DFT results

r2SCAN+SOC gives a (100)-oriented ordered Cd₀.₅Zn₀.₅S surface (P4̄m2) (5.9-Å-thick slab) (remark: doubtful: it includes the strain energy of another functional's geometry) a specific surface energy of 0.5 J m-2.
r2SCAN predicts that a (110)-oriented Al₂GeS surface (I4̄2d) (9.9-Å-thick slab) has a mean nearest-neighbor separation of 2.383 angstrom, a separation of the film's two opposite outermost atomic planes of 8.763 angstrom and a separation of the closest pair of atoms of 2.312 angstrom.
r2SCAN gives ordered Ti₂Ru₃BiSb₀.₅As₀.₅ (Cm) a harmonic mean of the directional hole effective masses of 0.522 mₑ and a mixing enthalpy with respect to R3m Ti₂Ru₃BiSb and R3m Ti₂Ru₃BiAs of 3.804 meV per atom.
HSE06 predicts that a (101̄0)-oriented ScCuGe surface (P6̄2m) (22.3-Å-thick slab) has a calculated bandgap energy of 0.0 eV.
PBEsol gives In replacing Si in TiPdSi (Pnma) (1/8 substitution) a substitution energy E_sub of 2.3 eV.
r2SCAN+rVV10 predicts that Ni replacing vanadium in orthorhombic V₂O₅ (Pmmn) (1/8 substitution) has a total spin moment per cell of 1 μB and a largest single-site spin moment (m_max) of 0.830 μB.
GW (G0W0 from r2SCAN) gives a (112̄0)-oriented InAlBP₃ surface (P3m1) (3.7-Å-thick slab) a calculated minimum vertical band gap of 3.092 eV.
r2SCAN gives a (010)-oriented Ba₂Al surface (C2/m) (4.5-Å-thick slab) a specific surface energy of 0.4 J m-2.